| Formula | Space group | Case | Functional | Remark | Highest Γ-point phonon frequency [1/cm] |
|---|---|---|---|---|---|
| RuB2 | Pmmn | -0.5% biaxial strain in the (100) plane | HISS | without LO-TO splitting | 880 |
| chalcopyrite cadmium tin diarsenide | - | +1.6% isotropic strain within the (110) plane | DFT (r2SCAN) | without LO-TO splitting | 220 |
| lanthanum palladium arsenide (LaPdAs) | #194 | - | rev-vdW-DF2 | without LO-TO splitting | 207 |
| Sn2GePb5 | #160 | - | PET-OMat-S (machine-learned potential) | without LO-TO splitting | 168 |